Crystal	Symmetry	System	Method	Remark	Result
Zn₄PtLa₅	P4/mmm, No. 123	(110) face, 10.4 Å film	r²SCAN+SOC	doubtful: it includes the strain energy of another functional's geometry	surface formation energy 0.8 J/m²
AuIrLa₃	Cmcm, No. 63	(110) face, 11.9 Å film	r²SCAN+SOC	-	E_vac − E_F 2.8 eV